Calculated properties

| compound | symmetry | case | method | result |
|---|---|---|---|---|
| ordered Cd0.5Hg0.5Se0.25Te0.75 | R3m, No. 160 | - | DFT (LDA) | frequency of the lowest Γ-point optical mode (negative values denote imaginary frequencies) 18.11 cm⁻¹ |
| HfSnSSe3 | P3m1, No. 156 | - | PET-OMat-S+D3(BJ) (machine-learned potential) | frequency of the lowest Γ-point optical mode (negative values denote imaginary frequencies) 26.79 cm⁻¹ |
| ordered CuAl0.5Ga0.5S2 | I-4, No. 82 | - | DFT (PBEsol) | frequency of the lowest Γ-point optical mode (negative values denote imaginary frequencies) 82.38 cm⁻¹ |
| calcium hexafluorotitanate | Fm-3m, No. 225 | - | DFT (PBEsol) | frequency of the lowest Γ-point optical mode (negative values denote imaginary frequencies) 21.14 cm⁻¹; direction-averaged optical dielectric constant 2.154; n_∞ (orientational average) 1.468; Δn (n_e − n_o) 0.000 |
| Fe2AlGe | Fm-3m | - | DFT (PBEsol) | frequency of the lowest Γ-point optical mode (negative values denote imaginary frequencies) 224.8 cm⁻¹ |
| D03-ordered triiron aluminide | - | +2% (001) biaxial strain | MEAM (force field) | frequency of the lowest Γ-point optical mode (negative values denote imaginary frequencies) 215.4 cm⁻¹ |
| hafnium trisulfide | P21/m, No. 11 | - | optB88-vdW | frequency of the lowest Γ-point optical mode (negative values denote imaginary frequencies) 65.42 cm⁻¹ |
| BaSi2 | P6/mmm | +1% uniaxial strain along [11-20] | DFT (r2SCAN) | frequency of the lowest Γ-point optical mode (negative values denote imaginary frequencies) -86.95 cm⁻¹ |
| cesium iridium selenide (CsIrSe2) | P63/mmc, No. 194 | - | DFT (LDA) | frequency of the lowest Γ-point optical mode (negative values denote imaginary frequencies) 35.62 cm⁻¹ |
| intermetallic InCu | P63/mmc, No. 194 | under 10 GPa | PET-MAD-S 1.6 (machine-learned potential) | frequency of the lowest Γ-point optical mode (negative values denote imaginary frequencies) 123.9 cm⁻¹ |
| ordered Ge0.125Si0.875C | R3m, No. 160 | - | PET-OMat-S+D3(BJ) (machine-learned potential) | frequency of the lowest Γ-point optical mode (negative values denote imaginary frequencies) 95.58 cm⁻¹; average κ_L at 300 K 226.3 W/mK; κ_L perpendicular to c at 300 K 286.0 W/mK; phonon thermal conductivity along the c-axis at 300 K 107.0 W/mK; mean phonon thermal conductivity κ_ph at 300 K, excluding phonon-isotope scattering 283.9 W/mK |
| GaAsSSe3 | P1, No. 1 | - | DFT (PBEsol) | frequency of the lowest Γ-point optical mode (negative values denote imaginary frequencies) 40.92 cm⁻¹ |
| GaGeO3 | P-31m, No. 162 | - | PET-OMat-S (machine-learned potential) | frequency of the lowest Γ-point optical mode (negative values denote imaginary frequencies) 148.1 cm⁻¹; average κ_L at 300 K 25.51 W/mK; κ_L perpendicular to c at 300 K 30.48 W/mK; phonon thermal conductivity along the c-axis at 300 K 15.56 W/mK; mean phonon thermal conductivity κ_ph at 300 K, excluding phonon-isotope scattering 26.08 W/mK |
| MgZrAuZn | F-43m | - | PBEsol+SOC | frequency of the lowest Γ-point optical mode (negative values denote imaginary frequencies) 102.4 cm⁻¹ |
| lithium hexafluorotitanate | P-31m, No. 162 | - | DFT (PBEsol) | frequency of the lowest Γ-point optical mode (negative values denote imaginary frequencies) 170.2 cm⁻¹; direction-averaged optical dielectric constant 2.595; n_∞ (orientational average) 1.611; Δn (n_e − n_o) 0.019 |
| Sr3La3AlGa2Si3 | C2, No. 5 | - | DFT (r2SCAN) | frequency of the lowest Γ-point optical mode (negative values denote imaginary frequencies) 79.99 cm⁻¹ |